First-principles data

Compound	Space group	Functional	Result
Ni2Rh	#71	DFT-r2SCAN	electrons per atom (filled shells, Ni 3d) 8.7; band centre from the Fermi level (filled shells, Ni 3d) -2.25 eV; electrons per atom (filled shells, Rh 4d) 8.3; band centre from the Fermi level (filled shells, Rh 4d) -3.16 eV
Pt9AuSn2	#123	DFT-r2SCAN	electrons per atom (filled shells, Pt 5d) 9.0; band centre from the Fermi level (filled shells, Pt 5d) -3.20 eV; electrons per atom (filled shells, Au 5d) 9.7; band centre from the Fermi level (filled shells, Au 5d) -4.18 eV; electrons per atom (filled shells, Sn 5s) 1.4; band centre from the Fermi level (filled shells, Sn 5s) -8.26 eV
ScAlGe2	#139	DFT-r2SCAN	electrons per atom (filled shells, Sc 3d) 2.0; band centre from the Fermi level (filled shells, Sc 3d) -2.62 eV; electrons per atom (filled shells, Al 3p) 2.1; band centre from the Fermi level (filled shells, Al 3p) -5.39 eV; electrons per atom (filled shells, Ge 4s) 1.5; band centre from the Fermi level (filled shells, Ge 4s) -8.56 eV
C14H11AgN6O3	P-1	r2SCAN+rVV10	electrons per atom (filled shells, Ag 4d) 9.8; band centre from the valence band top (filled shells, Ag 4d) -1.69 eV; electrons per atom (filled shells, C 2p) 2.6; band centre from the valence band top (filled shells, C 2p) -5.59 eV; electrons per atom (filled shells, O 2p) 4.5; band centre from the valence band top (filled shells, O 2p) -3.66 eV